reaction Rh(PF3)* → Rh* + PF3* on Rh(111) precovered with 3.0 PF3 per nm², surface cell area 1.01 nm²
functional: r²SCAN+rVV10//rev-vdW-DF2
remark: the same calculation in rev-vdW-DF2 missed its lab check on clean surfaces' barriers; the layer rearranges into a higher form than its reference, and a lower one may exist; no saddle, and the path may rise further; the slab's lower magnetic state isn't used
energy of the highest point on the proposed path relative to the adsorbed reactant: 0.27 eV
maximum energy along the proposed path relative to the separately adsorbed products: 0.42 eV

Al(CH3)I adsorbed on Mo(111)
functional: optB88-vdW//rev-vdW-DF2
remark: the same calculation in rev-vdW-DF2 missed its lab check; some starts fell apart, so it may be short-lived
formation energy relative to Al(s), CH4(g), HI(g) and H2(g): -3.29 eV